[r²SCAN] Er1 N6 Ti4 in Cmcm (remark: 4f moments left out): magnetic moment = 0.0 μB/atom
[DFT-LDA] C2 Ti1 V1 in R-3m: magnetic moment = 0.0 μB/atom
[r2SCAN+U] Pb3Fe10SnO20 in C2/m: magnetic moment = 0.0 μB/atom
[r²SCAN] Ag4 Cd3 Sn1 in Pmma: magnetic moment = 0.0 μB/atom
[r2SCAN+rVV10] Ag1 Ba1 Gd1 Te3 in Cmcm (remark: the magnetic order is undecided): magnetic moment = 0.0 μB/atom
[r2SCANh] ZnSc2S4 thiospinel: magnetic moment = 0.0 μB/atom
[r²SCAN] Cu1 O1 in P42/mmc: magnetic moment = 0.0 μB/atom
[r2SCAN+U] Ni16 O48 Sr15 V1 in P1 (remark: the magnetic order is undecided): magnetic moment = 0.0 μB/atom
[r²SCAN] Au1 O4 P1 in C2/c: magnetic moment = 0.0 μB/atom
[HSEsol] Cs12 Hg11 Pb1 Sb12 Se36 in Cm: magnetic moment = 0.0 μB/atom
[r2SCAN+rVV10] Al2 S1 Si1 in I-42d: magnetic moment = 0.0 μB/atom
[r²SCAN] LaBr2F in Pnma: magnetic moment = 0.0 μB/atom
[r²SCAN] Al2 Co2 Fe1 in I4/mmm: magnetic moment = 1.2 μB/atom
[r²SCAN] Mg1 N5 Ti4 in I4/m: magnetic moment = 0.0 μB/atom
[HSE] chalcopyrite LiInSe2 in I-42d: magnetic moment = 0.0 μB/atom
[r2SCAN+rVV10] MgGe2Se4 in R3m: magnetic moment = 0.0 μB/atom
[r²SCAN] Ag2 Cd1 Ge1 S3 Se1 in Cm: magnetic moment = 0.0 μB/atom
[r2SCANh] NbSi15B8P8 in C2: magnetic moment = 0.0 μB/atom
[r2SCANh] Ag16 Bi1 Ca7 Se16 in P-3m1: magnetic moment = 0.0 μB/atom
[r2SCAN+rVV10] CsYHgTe3 in Cmcm: magnetic moment = 0.0 μB/atom
[r2SCAN+rVV10] HoCrO4Cl in C2/m (remark: 4f moments left out): magnetic moment = 0.0 μB/atom
[r2SCAN+D4] I-Cu2MoS4 in I-42m: magnetic moment = 0.0 μB/atom
[r²SCAN] Ga2 Mg2 Se5 in P-3m1: magnetic moment = 0.0 μB/atom
[r²SCAN] Gd2OsAg in P4/mmm: magnetic moment = 3.6 μB/atom
[r2SCAN+rVV10] Ba2 Hf1 O4 in I4/mmm: magnetic moment = 0.0 μB/atom
[r²SCAN] X1-Sm2SiO5 (remark: 4f moments left out): magnetic moment = 0.0 μB/atom
[r²SCAN] Al7 La2 in P-3m1: magnetic moment = 0.0 μB/atom
[r²SCAN] P2 Se6 Tl1 Y1 in P21: magnetic moment = 0.0 μB/atom
[r²SCAN] Al1 Ge3 Hf2 in Amm2: magnetic moment = 0.0 μB/atom
[HSE] perovskite MnVO3 in Pnma: magnetic moment = 0.0 μB/atom
[r²SCAN] Ga1 In2 P3 in I-4m2: magnetic moment = 0.0 μB/atom
[HSE] B2 O6 Sn1 Zr1 in R-3: magnetic moment = 0.0 μB/atom